Q: What does r2SCAN+rVV10 give for Ge3Si2C (space group P3m1) (+3% shear strain between [11-20] and [0001])?
A: The density of states N(E) averaged over approximately EF ± 0.2 eV is 0.098 states/eV per atom.

Task: estimate the HSE06 result for NiAg5In4 (space group C2/m) (+2.4% biaxial strain in the (001) plane, other dimensions held).
Answer: density of states N(E) averaged over approximately EF ± 0.2 eV 0.364 states/eV per atom and mean in-plane stress (negative in compression) 2.873 GPa

Q: What does PBEsol give for tetragonal ordered CdSn0.5Ge0.5As2 (space group No. 121)?
A: The density of states N(E) averaged over approximately EF ± 0.2 eV is 0.110 states/eV per atom.

Q: What does r2SCAN give for tetragonal Pd3Cr (space group No. 139) (under biaxial strain of -2.4% in the (001) plane)?
A: The density of states N(E) averaged over approximately EF ± 0.2 eV is 1.215 states/eV per atom, the spin polarization near EF is 61.95 % and the largest single-site spin moment (m_max) is 3.506 μ_B.